DFT results

Compound, Case, Functional, Remark, CQ(¹¹B) [MHz], Asymmetry parameter of the electric-field-gradient (EFG) tensor, N↑ − N↓ in the atom's Voronoi cell [electrons], s-projected spin magnetization within the atom's PAW sphere [electrons], Spin-up minus spin-down p occupation in the atom's PAW sphere [electrons]
hexagonal boron nitride, "B_{N}, at the measured lattice, charge +1, spin 1/2, about C1 symmetry, nucleus: B with 2 N at 1.44 to 1.45 Å and 1 B at 1.69 Å, 1.69 Å from the atom with the most spin", HSE06, the state is in doubt, 4.43, 0.19, 0.011, -0.001, 0.001